Calculated properties

ordered Hf0.25Ti0.75N (Pm-3m) | PET-OMAD-S (machine-learned potential) | Voigt–Reuss–Hill shear modulus: 154.4 GPa | Hill Young's modulus EH: 383.4 GPa | elastic modulus C11: 560.6 GPa | elastic modulus C12: 90.15 GPa | elastic modulus C44: 115.8 GPa
HfTiNb2N4 (P2/m) | PET-OMat-S (machine-learned potential) | Voigt–Reuss–Hill shear modulus: 116.2 GPa | Hill Young's modulus EH: 306.0 GPa | polycrystalline Poisson's ratio ν (Hill average): 0.317 | isotropic aggregate VP: 6.958 km s⁻¹ | aggregate shear-wave velocity VS: 3.605 km s⁻¹ | θD from the mean sound velocity: 542.4 K